First-principles data

The reaction RuCpEt(CO)2 → C9H9O2Ru* + H* (by C-H scission; RuCpEt(CO)2 = dicarbonyl(cyclopentadienyl)(ethyl)ruthenium) on clean (001) surface of C54-TiSi2 (slab cell with a surface area of 1.57 nm²) was studied in r2SCAN+rVV10 (remark: the slab has a lower form), where its d_TS(C–H) of the bond cleaved in the reaction equals 1.81 Å and its lower bound on the saddle-point imaginary frequency equals 36 1/cm.
the aqueous conversion of [Ga(NH3)2(OH)(H2O)3]²⁺ (octahedral, singlet) to [Ga(NH3)2(OH)(H2O)]²⁺ (tetrahedral, singlet) (balancing H2O in the liquid state) was studied in r2SCAN-D4/SMD//B3LYP-D4 with no outer waters (remark: not checked against measurements), where its Gibbs energy change under standard-state conditions at 25 °C equals 22.5 kJ/mol.
an adlayer of CuCp on Al-terminated θ-CuAl2(001) (1.46 nm² cell) was studied in rev-vdW-DF2 (remark: not checked against measurements), where its mean energy of formation per adsorbate from Cu(s), CH4(g) and H2(g) at 4.8 per nm² equals 5.84 eV and its mean energy of formation per adsorbate from Cu(s), CH4(g) and H2(g) at 5.5 per nm² equals 6.08 eV.
gaseous P(SiH3)2 (name: bis(silyl)phosphorus) was studied in ωB97M-V//ωB97X-D3(BJ) (remark: not checked against measurements), where its vertical ionization energy equals 9.03 eV, its adiabatic ionisation potential (AIP) for forming the rearranged cation equals 7.33 eV, its E(neutral) − E(anion) with both at the neutral equilibrium geometry equals 2.08 eV, its electron affinity (adiabatic) equals 2.34 eV and its anion VDE equals 2.57 eV.
*MoOI2 → *MoOI + *I on Mo(110) predosed with oxygen to 10.7 atoms nm⁻² (lateral cell area: 1.12 nm²) was studied in rev-vdW-DF2 (remark: this method puts whole depositions too far uphill; the layer rearranges into a higher form than its reference, and a lower one may exist; an adsorbed state may be short-lived; the layer has a lower arrangement that the search missed), where its ΔE_r (each adsorbed species calculated separately) equals -0.55 eV.
Within GGA-PBEsol, gold-vacancy-assisted migration of gold-site zirconium in fcc Au (path: the lowest for long-range travel) (remark: this method missed its lab check) is found to have a migration volume (positive if pressure raises the barrier) of 2.1 Å3, a minimum ∂E_m/∂ε_biax over orientations, (111) plane, tensile strain positive of -25 meV/%, a strain derivative of the migration barrier for biaxial strain in the (111) plane (tensile positive), maximum over orientations of -4 meV/%, a lower limit over orientations of the slope of hopping barrier versus tensile strain, uniaxial loading along [100] of -64 meV/% and an upper limit over orientations of the slope of hopping barrier versus tensile strain, uniaxial loading along [100] of 30 meV/%.
Fluorine at the sulfur position in 2H-MoS2 in #194 (2H polytype, at the measured lattice, charge -1, atom: Mo with 1 F at 2.16 Å and 5 S at 2.39 to 2.41 Å, 2.2 Å from the defect) was studied in PBEsol ΔSCF on r2SCAN geometries (remark: such values missed their lab check, which had only other elements), where its Mo 3d core-electron binding energy shift (ΔCEBE) relative to the pristine lattice equals -0.30 eV.
Within PBE0-D3(BJ)//ωB97X-D3(BJ), the reaction ClF(g) → Cl(g) + F(g) (remark: not checked against measurements) is found to have a dissociation energy at 0 K of 2.54 eV.